r2SCAN gives Ga4NP3 [Amm2] a ΔH_f of -0.37 eV/atom.
AM05 predicts that Ag4ScZr3 [I4mm] (remark: doubtful: it includes the strain energy of another functional's geometry) has a ΔH_f of -0.16 eV/atom.
r2SCAN predicts that AuBiCsRb [Ama2] has a ΔH_f of -0.53 eV/atom.
HSE06 predicts that GaNi2Zn [P4/mmm] has a ΔH_f of -0.36 eV/atom.
HSE06 predicts that AsBeNa [P-6m2] (remark: doubtful: it includes the strain energy of another functional's geometry) has a ΔH_f of -0.47 eV/atom.
PBEsol+D3 predicts that Au2CdPbS2Se2 [Fmm2] (remark: doubtful: it includes the strain energy of another functional's geometry) has a ΔH_f of -0.13 eV/atom.
PET-OMat-S (machine-learned potential) gives BaSrGa4 [P6/mmm] a ΔH_f of -0.47 eV/atom.
PBEsol predicts that CdGeIn4O8 [R3m] has a ΔH_f of -1.43 eV/atom.
r2SCAN gives FeKLu2Se6 [R-3] a ΔH_f of -1.13 eV/atom.
rev-vdW-DF2 predicts that AlAu4Ba2GaGe2 [C222] has a ΔH_f of -0.56 eV/atom.
RPA@r2SCAN gives BN4PSi [R3] a ΔH_f of -0.83 eV/atom.
r2SCAN+D4 gives Br2H2I3In [P1] a ΔH_f of -0.59 eV/atom.
PBEsol gives AuLuNi4 [F-43m] a ΔH_f of -0.41 eV/atom.
r2SCAN predicts that stannite CdCu2GeS4 has a ΔH_f of -0.54 eV/atom.
r2SCAN predicts that Cs3RbTe2 [P-4m2] has a ΔH_f of -1.23 eV/atom.
PBEsol predicts that AgIn2Sc3Se8 [R3m] has a ΔH_f of -1.09 eV/atom.
HSE06 predicts that AuInTi [P6_3/mmc] has a ΔH_f of -0.28 eV/atom.
LDA predicts that PdNi2Sn [P4/mmm] has a ΔH_f of -0.31 eV/atom.
PET-OMat-S (machine-learned potential) gives Mo4CuGa [I422] a ΔH_f of 0.18 eV/atom.
PBEsol predicts that HgZn3Se3Te [P3m1] has a ΔH_f of -0.45 eV/atom.
LDA gives CInNb2 [R-3m] a ΔH_f of -0.47 eV/atom.
PET-MAD-S 1.6 (machine-learned potential) gives In6NP5 [C222] a ΔH_f of -0.28 eV/atom.
r2SCAN+rVV10 gives RuNi4Al5 [P4/mmm] a ΔH_f of -0.68 eV/atom.
r2SCAN predicts that BCoPtY2 [P4/mmm] has a ΔH_f of -0.50 eV/atom.